| Crystal | Symmetry | Theory | Result |
|---|---|---|---|
| Pd7Au | Fm-3m | r²SCAN | interband imaginary permittivity ε″ at 3 eV 9.3; interband imaginary permittivity ε″ at 5 eV 4.9 |
| Pd3Sn2S2 | I2_13 | r²SCAN | interband imaginary permittivity ε″ at 0.5 eV 93; interband imaginary permittivity ε″ at 0.75 eV 61; interband imaginary permittivity ε″ at 1 eV 35; interband imaginary permittivity ε″ at 1.25 eV 22; interband imaginary permittivity ε″ at 1.5 eV 16; interband imaginary permittivity ε″ at 2 eV 13 |
| BaYPd2P2 | P-3m1 | r²SCAN | interband imaginary permittivity ε″ at 0.5 eV 19; interband imaginary permittivity ε″ at 0.75 eV 14; interband imaginary permittivity ε″ at 1 eV 8.1; interband imaginary permittivity ε″ at 1.25 eV 6.9; interband imaginary permittivity ε″ at 1.5 eV 9.3; interband imaginary permittivity ε″ at 2 eV 16 |
| Ti6SiSb2 | P-62m | r²SCAN | interband imaginary permittivity ε″ at 3 eV 15; interband imaginary permittivity ε″ at 5 eV 11 |
| Hf2NbZn2 | C2/m | r²SCAN | interband imaginary permittivity ε″ at 0.5 eV 88; interband imaginary permittivity ε″ at 0.75 eV 71; interband imaginary permittivity ε″ at 1 eV 47; interband imaginary permittivity ε″ at 1.25 eV 28; interband imaginary permittivity ε″ at 1.5 eV 24; interband imaginary permittivity ε″ at 2 eV 22 |
| Ta4InSnC2 | P-6m2 | r²SCAN | interband imaginary permittivity ε″ at 0.5 eV 56; interband imaginary permittivity ε″ at 0.75 eV 41; interband imaginary permittivity ε″ at 1 eV 41; interband imaginary permittivity ε″ at 1.25 eV 32; interband imaginary permittivity ε″ at 1.5 eV 21; interband imaginary permittivity ε″ at 2 eV 15 |
| Mg2Zr2Rh3 | R-3m | r²SCAN | interband imaginary permittivity ε″ at 3 eV 10; interband imaginary permittivity ε″ at 5 eV 10 |
| Eu2CdTl | Fm-3m | r²SCAN | interband imaginary permittivity ε″ at 0.5 eV 54; interband imaginary permittivity ε″ at 0.75 eV 41; interband imaginary permittivity ε″ at 1 eV 29; interband imaginary permittivity ε″ at 1.25 eV 21; interband imaginary permittivity ε″ at 1.5 eV 18; interband imaginary permittivity ε″ at 2 eV 18 |
| Mo2Co3Ga | P6_3/mmc | r²SCAN | interband imaginary permittivity ε″ at 3 eV 22; interband imaginary permittivity ε″ at 5 eV 8.3 |
| La2TiRh4Si3 | P-4m2 | r²SCAN | interband imaginary permittivity ε″ at 3 eV 16; interband imaginary permittivity ε″ at 5 eV 9.0 |
| Ba2RhSbN | P4/mmm | r2SCAN+rVV10 | interband imaginary permittivity ε″ at 0.5 eV 21; interband imaginary permittivity ε″ at 0.75 eV 14; interband imaginary permittivity ε″ at 1 eV 13; interband imaginary permittivity ε″ at 1.25 eV 6.9; interband imaginary permittivity ε″ at 1.5 eV 5.5; interband imaginary permittivity ε″ at 2 eV 4.3 |
| K2Na3Pb | R-3m | r²SCAN | interband imaginary permittivity ε″ at 0.5 eV 6.1; interband imaginary permittivity ε″ at 0.75 eV 20; interband imaginary permittivity ε″ at 1 eV 23; interband imaginary permittivity ε″ at 1.25 eV 18; interband imaginary permittivity ε″ at 1.5 eV 21; interband imaginary permittivity ε″ at 2 eV 8.7 |
| Sc5ZrPd4 | P4/mmm | r²SCAN | interband imaginary permittivity ε″ at 3 eV 5.6; interband imaginary permittivity ε″ at 5 eV 12 |
| MgCrNi6 | P4/mmm | r²SCAN | interband imaginary permittivity ε″ at 0.5 eV 57; interband imaginary permittivity ε″ at 0.75 eV 66; interband imaginary permittivity ε″ at 1 eV 58; interband imaginary permittivity ε″ at 1.25 eV 48; interband imaginary permittivity ε″ at 1.5 eV 50; interband imaginary permittivity ε″ at 2 eV 34 |
| CaAgAu2Al2 | P-3m1 | r²SCAN | interband imaginary permittivity ε″ at 3 eV 8.9; interband imaginary permittivity ε″ at 5 eV 4.7 |
| AgNi5Te8 | F-43m | r²SCAN | interband imaginary permittivity ε″ at 3 eV 7.7; interband imaginary permittivity ε″ at 5 eV 6.6 |
| TaNb3In2C2 | P3m1 | r²SCAN | interband imaginary permittivity ε″ at 0.5 eV 24; interband imaginary permittivity ε″ at 0.75 eV 24; interband imaginary permittivity ε″ at 1 eV 39; interband imaginary permittivity ε″ at 1.25 eV 22; interband imaginary permittivity ε″ at 1.5 eV 14; interband imaginary permittivity ε″ at 2 eV 16 |
| Y6Zn5Al | Cmmm | r²SCAN | interband imaginary permittivity ε″ at 0.5 eV 12; interband imaginary permittivity ε″ at 0.75 eV 7.8; interband imaginary permittivity ε″ at 1 eV 10; interband imaginary permittivity ε″ at 1.25 eV 19; interband imaginary permittivity ε″ at 1.5 eV 22; interband imaginary permittivity ε″ at 2 eV 20 |
| La3Ir2CuIn3 | P-62m | r²SCAN | interband imaginary permittivity ε″ at 3 eV 15; interband imaginary permittivity ε″ at 5 eV 7.7 |
| BiInS2 | R-3m | r2SCAN+rVV10 | interband imaginary permittivity ε″ at 3 eV 13; interband imaginary permittivity ε″ at 5 eV 5.9 |
| CaRh2GaSi | P4/nmm | r²SCAN | interband imaginary permittivity ε″ at 0.5 eV 39; interband imaginary permittivity ε″ at 0.75 eV 68; interband imaginary permittivity ε″ at 1 eV 45; interband imaginary permittivity ε″ at 1.25 eV 30; interband imaginary permittivity ε″ at 1.5 eV 23; interband imaginary permittivity ε″ at 2 eV 14 |
| PrHg | Pm-3m | r²SCAN | interband imaginary permittivity ε″ at 0.5 eV 26; interband imaginary permittivity ε″ at 0.75 eV 31; interband imaginary permittivity ε″ at 1 eV 38; interband imaginary permittivity ε″ at 1.25 eV 30; interband imaginary permittivity ε″ at 1.5 eV 21; interband imaginary permittivity ε″ at 2 eV 17 |
| Ti5Co | Cmcm | r²SCAN | interband imaginary permittivity ε″ at 0.5 eV 95; interband imaginary permittivity ε″ at 0.75 eV 62; interband imaginary permittivity ε″ at 1 eV 40; interband imaginary permittivity ε″ at 1.25 eV 36; interband imaginary permittivity ε″ at 1.5 eV 31; interband imaginary permittivity ε″ at 2 eV 24 |
| La4Cu3Sb8 | I-42m | r2SCAN+rVV10 | interband imaginary permittivity ε″ at 0.5 eV 17; interband imaginary permittivity ε″ at 0.75 eV 22; interband imaginary permittivity ε″ at 1 eV 18; interband imaginary permittivity ε″ at 1.25 eV 11; interband imaginary permittivity ε″ at 1.5 eV 9.2; interband imaginary permittivity ε″ at 2 eV 12 |
| Ta2Ni9Ga | P4/mmm | r²SCAN | interband imaginary permittivity ε″ at 3 eV 23; interband imaginary permittivity ε″ at 5 eV 7.8 |
| Ca2Pt2In3Ga | Cm | r²SCAN | interband imaginary permittivity ε″ at 3 eV 13; interband imaginary permittivity ε″ at 5 eV 5.0 |
| Fe3Ni2 | P4/mmm | r²SCAN | interband imaginary permittivity ε″ at 3 eV 15; interband imaginary permittivity ε″ at 5 eV 5.5 |
| Au2SnP2 | Cmcm | r²SCAN | interband imaginary permittivity ε″ at 0.5 eV 45; interband imaginary permittivity ε″ at 0.75 eV 41; interband imaginary permittivity ε″ at 1 eV 33; interband imaginary permittivity ε″ at 1.25 eV 20; interband imaginary permittivity ε″ at 1.5 eV 14; interband imaginary permittivity ε″ at 2 eV 14 |
| SrAg2GaSn | I4mm | r²SCAN | interband imaginary permittivity ε″ at 3 eV 10; interband imaginary permittivity ε″ at 5 eV 5.7 |
| Ca3AlO | Pm-3m | r²SCAN | interband imaginary permittivity ε″ at 0.5 eV 3.4; interband imaginary permittivity ε″ at 0.75 eV 1.5; interband imaginary permittivity ε″ at 1 eV 1.1; interband imaginary permittivity ε″ at 1.25 eV 1.7; interband imaginary permittivity ε″ at 1.5 eV 3.4; interband imaginary permittivity ε″ at 2 eV 5.3 |
| PrCo2B2 | I4/mmm | r²SCAN | interband imaginary permittivity ε″ at 0.5 eV 18; interband imaginary permittivity ε″ at 0.75 eV 21; interband imaginary permittivity ε″ at 1 eV 28; interband imaginary permittivity ε″ at 1.25 eV 23; interband imaginary permittivity ε″ at 1.5 eV 20; interband imaginary permittivity ε″ at 2 eV 18 |
| Ti4CuAg | P4/mmm | r²SCAN | interband imaginary permittivity ε″ at 3 eV 12; interband imaginary permittivity ε″ at 5 eV 6.1 |